Simulation summary

* Be–Rh pair (neutral atoms, isolated), energetically lowest electronic state obtained: scalar-relativistic r²SCAN highest occupied orbital energy (0.9 Å apart) -3.78 eV, highest occupied orbital energy (1 Å apart) -4.31 eV, highest occupied orbital energy (1.1 Å apart) -4.85 eV, highest occupied orbital energy (1.2 Å apart) -4.57 eV, highest occupied orbital energy (1.3 Å apart) -5.47 eV, highest occupied orbital energy (1.4 Å apart) -5.48 eV
* the gas-phase ion-pair formation e⁻ + SnMe3(OSiH3) → SnMe3⁺ + SiH3O⁻ + e⁻: B2GP-PLYP-D3(BJ)//ωB97X-D3(BJ) (remark: not checked against measurements) thermochemical threshold energy at 0 K 7.55 eV
* [In(C2O4)2(H2O)2]- (solvent: water), distorted octahedral, singlet, ligand bound by 4 carboxyl O; ligand, in any protonation state: oxalate: B3LYP-D4/C-PCM with no outer waters shortest bond length from In to the ligand's carboxyl O 2.154 Å, longest bond length from In to the ligand's carboxyl O 2.169 Å, bond length from In to water 2.249 Å
* gas-phase reaction SiCl3(CH2CH2CH3) + cyclo[OSiH2OSiH2] → SiCl2(CH2CH2CH3)(OSiH2OSiH2Cl), second reactant: a molecular model of a siloxane ring of two Si; surface modeled: silica: ωB97M-V//ωB97X-D3(BJ) Eckart tunneling factor at the highest transition state (100 °C) 1, Eckart tunneling factor at the highest transition state (200 °C) 1, Eckart tunneling factor at the highest transition state (300 °C) 1, Eckart tunneling factor at the highest transition state (400 °C) 1